Computed values

- SrCo2N2 [I4/mcm], neutral B interstitial, 30-atom cell, from the pure elements: PBEsol formation enthalpy 0.99 eV
- In5 La1 Mn1 [P4/mmm, #123]: rMS-RPBEl magnetic moment per atom 0.45 μ_B/atom
- Au1 F5 Mg1 [P-1, #2], point defect v(F)^{×} (site 1 of 3), 28-atom host supercell: r2SCAN M_tot per cell 1 μB, largest atomic spin magnetic moment 0.632 μB
- As1 Fe4 Nb2 P3 Zr2 [Pm, #6]: r2SCAN calculated band gap 0.00 eV
- Ag2 In1(001) surface [Cmcm, #63], slab thickness = 12.0 Å: LDA (remark: doubtful: it includes the strain energy of another functional's geometry) E_surf 0.91 J/m2
- ordered Si0.5Ge0.25Sn0.25 [I212121, #24], point defect Ge(Si)^{×} (next to 2 Ge and 2 Si), 32-atom host supercell: HSE03 calculated maximum bandgap in the neighbourhood of the Fermi energy 0.626 eV, calculated E_LUMO − E_HOMO 0.626 eV
- Ga2AlN3 [Cc], Cd substituting for Al, 1 in 6: OFR2 M_tot per cell 0.995 μB, largest atomic spin magnetic moment 0.150 μB
- Cs2 F6 Pt1 [P-3m1, #164]: TM (remark: doubtful: it includes the strain energy of another functional's geometry) heat of formation -2.26 eV atom⁻¹
- Ir2 Ru1 W3 [P4/mmm, #123]: HSE12s density of states N(E) averaged over approximately E_F ± 0.2 eV 0.500 states/eV per atom
- In2Al2SSe3 [Pm]: DD-r²SCANH calculated band gap 2.22 eV
- As2 Ni10 Pb1 Si1 [I4/mmm, #139]: r²SCAN+rVV10 density of states N(E) averaged over approximately E_F ± 0.4 eV 0.534 states/eV per atom
- Fe1 Ni1 Ti4(101) surface [P4/mmm, #123], slab thickness = 11.3 Å: PBEsol density of states N(E) averaged over approximately E_F ± 0.2 eV 1.029 states/eV per atom
- Au4 Bi1 Na2 Rb6 Sb3 [Cm, #8]: PBEsol average electron effective mass 0.31 m_e
- Np1 O2 Se2 Th1 [Imma, #74]: r2SCAN (remark: doubtful: so small a gap may close between the k-points) calculated band gap 0.02 eV
- As1 Ba1 Cu1 [I41md, #109], point defect P(As), substitution level 1/10: r2SCAN energy of substitution 0.09 eV
- B6 Ba1 [Pm-3m, #221], point defect B(i)^{×}, 28-atom host supercell: HSE06 calculated E_LUMO − E_HOMO 0.000 eV